Simulation summary

Formula & Space group & Case & expt. & Functional & Remark & Result \\
\hline
NbSiCSn & Pmn2₁ & - & - & MACE-MPA-0 (machine-learned potential) & doubtful: it relaxed to a cell whose proportions differ from the given one's by over 8% & atomic volume 15.7 A^3/atom \\
ScInO₃ & P6₃/mmc & - & - & GGA-PBEsol & - & formation energy from the elements -2.59 eV atom⁻¹ \\
Ti₅Nb & Cm & - & - & MS2 & - & density of states N(E) averaged over approximately E_F ± 0.4 eV 1.274 states/eV per atom \\
SbAsS₂I₂ & Pmc2₁ & superlattice with 2/2 periodicity & - & r2SCAN+D3(BJ) & doubtful & hole effective mass (harmonic mean over directions) 0.613 m_0 \\
WSTe & - & sheet & - & optB86b-vdW & doubtful & ionization potential 4.50 eV \\
NaAgCl₂ & P4/nmm & superlattice with 4/4 periodicity & - & r²SCAN & - & effective mass of electrons 0.49 m_0 \\
BAlSb₂ & P3m1 & - & - & TPSS & doubtful: it includes the strain energy of another functional's geometry & formation energy from the elements 0.34 eV atom⁻¹ \\
ZnSnO2 & P4mm & 1 + 1 superlattice & - & r2SCAN+rVV10 & - & effective mass of electrons 0.52 m_0 \\
magnesium phosphide (Mg₃P₂) & P3̄m1 & - & Mg3P2 (Ia-3): formation enthalpy -464 kJ/mol (298 K) & GGA-PBEsol & - & formation energy from the elements -0.65 eV atom⁻¹ \\
LaTeF & P6₃mc & - & - & rSCAN & - & atomic volume 28.1 A^3/atom \\
MoWSi4 & Pmmn & 2 + 2 superlattice & - & LAK & - & density of states N(E) averaged over approximately E_F ± 0.4 eV 0.085 states/eV per atom \\
TiW₂VC₂ & Pm & - & - & r²SCAN & - & ρ_calc 11.21 g/cm³; mean nearest-neighbor separation 2.078 Å; a 4.660 Å; length of lattice vector b 3.009 Å; cell parameter along the c axis 5.182 Å; conventional unit cell angle β 90.15 degrees \\
GeSb₂Se₄ & - & 2D sheet, parallel bilayer, Se-on-Ge stacking & - & LDA & doubtful & work function φ 5.73 eV \\
CdHgZn₂S₄ & P3m1 & superlattice with 1/1 periodicity & - & PET-MAD-S 1.6+D3(BJ) (machine-learned potential) & - & bulk modulus B_0 66 GPa \\
Zn6SSe5 & Cm & - & - & PET-OMat-S (machine-learned potential) & - & formation energy from the elements -0.73 eV atom⁻¹ \\
Bi₂SeTe₂ & - & 2D sheet, 2L, parallel orientation, Te eclipsing Te & - & rev-vdW-DF2 & - & a 4.325 Å; mean nearest-neighbor separation 3.039 Å; vertical distance between the top and bottom atoms 17.48 Å; center-to-center interlayer distance 10.04 Å \\
lead selenide (PbSe) & - & 2D sheet & - & rev-vdW-DF2 & - & calculated smallest direct gap 1.900 eV \\
chalcopyrite copper gallium diselenide & I4̄2d & - & hole mass 1.2 m_e & r²SCAN & - & hole effective mass (harmonic mean over directions) 0.150 m_0 \\
TiCrN2 & P4/mmm & - & - & GGA-PBE & - & a 2.976 Å; cell parameter along the c axis 4.181 Å; ρ_calc 5.734 g/cm³; mean nearest-neighbor separation 2.091 Å; Ti–neighbour distance averaged over the 6 closest atoms 2.100 Å \\
HfZrV4 & F-43m & 1 + 1 superlattice & - & GGA-PBEsol & - & density of states N(E) averaged over approximately E_F ± 0.4 eV 1.839 states/eV per atom \\
tungsten ditelluride (WTe₂) & - & 2D sheet, 2L, parallel orientation, Te eclipsing Te & - & GGA-PBE & - & calculated electronic band gap 1.11 eV \\
CoNiSi₂Ge₂ & P4/mmm & superlattice with 2/2 periodicity & - & revPBE & doubtful: it includes the strain energy of another functional's geometry & formation energy from the elements -0.25 eV atom⁻¹ \\
AlInGa₄P₆ & P3m1 & superlattice with 1/1 periodicity & - & MACE-MPA-0 (machine-learned potential) & - & formation energy from the elements -0.41 eV atom⁻¹ \\
K₂CdPbPSb & Pm & superlattice with 1/1 periodicity & - & GGA-PBE & - & ρ_calc 4.221 g/cm³; mean nearest-neighbor separation 2.961 Å; a 7.954 Å; length of lattice vector b 4.596 Å; cell parameter along the c axis 11.85 Å; conventional unit cell angle β 90.00 degrees \\
Cu₄CoNiSn₂ & C2/m & superlattice with 2/2 periodicity & - & GGA-PBEsol & doubtful: it includes the strain energy of another functional's geometry & formation energy from the elements -0.03 eV atom⁻¹ \\
InAlO₃ & - & 2D sheet, 2L, parallel orientation, O eclipsing O & - & PET-OMat-S+D3(BJ) (machine-learned potential) & - & interlayer binding energy of the bilayer 0.217 J/m^2 \\
Mo₆AlIr & P4̄m2 & superlattice with 2/2 periodicity & - & PET-MAD-S 1.6 (machine-learned potential) & - & Hill-averaged shear modulus G_H 107.8 GPa; E_Hill 273.5 GPa; ν_VRH 0.269; longitudinal sound speed in the polycrystalline material 5.613 km/s; transverse sound velocity v_t of the polycrystalline aggregate 3.156 km/s; elastic-constant Debye temperature T_D 421.6 K \\
indium monotelluride (InTe) & - & 2D sheet, untwisted bilayer, Te facing a hollow of the other layer & - & HSE & - & calculated smallest direct gap 1.657 eV \\
GST124 (GeSb₂Te₄) & - & 2D sheet, 180°-twisted bilayer, Te-on-Sb stacking & - & TPSS & doubtful & CBM depth below vacuum 4.14 eV \\
HfTiTa₂Nb₂C₆ & P3m1 & superlattice with 1/1 periodicity & - & r²SCAN & - & density of states N(E) averaged over approximately E_F ± 0.4 eV 0.292 states/eV per atom \\
MnBi₂Te₄ & - & 2D sheet, two stacked monolayers, same orientation, tellurium above deeper-lying tellurium & - & LDA & - & maximum local spin moment 4.010 Bohr magnetons \\
Hf₃Zr₃C₂N₂ & Pm & superlattice with 2/2 periodicity & - & r²SCAN & doubtful: it includes the strain energy of another functional's geometry & formation energy from the elements -1.25 eV atom⁻¹ \\